DFT results

| formula | symmetry | case | functional | remark | ⁹¹Zr principal hyperfine coupling constant of smallest magnitude [MHz] | intermediate-magnitude principal value of the ⁹¹Zr hyperfine tensor [MHz] | largest-magnitude principal value of the ⁹¹Zr hyperfine tensor [MHz] |
|---|---|---|---|---|---|---|---|
| monoclinic ZrO2 | P21/c | O-site C adjacent to Zr-site Ge, charge +1, spin 1/2, on the O site with 4 Zr at a mean 2.21 Å, about C1 symmetry, nucleus: Zr with 7 O at 2.02 to 2.33 Å, 3.24 Å from the atom with the most spin | HSE | this charge is never the stable one; the isotropic part is numerically unsure by about 3 MHz; the isotropic part lacks core polarization | -6.30 | -6.78 | -10.8 |
| zircon-type ZrSiO4 | - | O-site F adjacent to Zr-site Y, charge +1, spin 1/2, about C1 symmetry, nucleus: Zr with 8 O at 2.07 to 2.31 Å, 2.2 Å from the atom with the most spin | HSE | the isotropic part is numerically unsure by about 3 MHz; the isotropic part lacks core polarization | 10.4 | 11.1 | 12.6 |
| HfZrO4 | Pc | Al on Hf's site next to interstitial H, polar orthorhombic phase, Hf and Zr in alternate (001) planes, charge -1, spin 1/2, about C1 symmetry, nucleus: Zr with 7 O at 2.07 to 2.25 Å, 3.54 Å from the atom with the most spin | HSE | hardly checked against measurements for such a metal; this charge is never the stable one; much of the isotropic part may be the PAW potential's error; the isotropic part is numerically unsure by about 3 MHz; the orbital term is left out, and may be large; the isotropic part lacks core polarization | -12.0 | -15.3 | -16.1 |
| alpha-quartz SiO2 | P3221 | Si-site Zr adjacent to Si-site Zr, charge +1, spin 1/2, about C1 symmetry, nucleus: Zr with 6 O at 1.90 to 2.83 Å, part of the defect, 2.17 Å from the atom with the most spin | HSE | the isotropic part is numerically unsure by about 3 MHz; the isotropic part lacks core polarization | 18.6 | 19.2 | 19.6 |
| cubic Y2O3 | - | Y-site Zr adjacent to the O self-interstitial, charge 0, spin 1/2, on the Y site with 6 O at a mean 2.28 Å, about C1 symmetry, nucleus: Zr with 7 O at 2.12 to 2.25 Å, part of the defect, 2.12 Å from the atom with the most spin | HSE | this charge is never the stable one; the isotropic part is numerically unsure by about 3 MHz; the isotropic part lacks core polarization | 13.9 | 14.8 | 16.4 |
| monoclinic HfO2 | - | Hf-site Al adjacent to Hf-site Zr, charge 0, spin 1/2, about C1 symmetry, nucleus: Zr with 7 O at 2.05 to 2.42 Å, part of the defect, 4.75 Å from the atom with the most spin | HSE | a lower, rearranged state exists; the isotropic part is numerically unsure by about 3 MHz; the isotropic part lacks core polarization | 0.12 | -0.12 | 0.16 |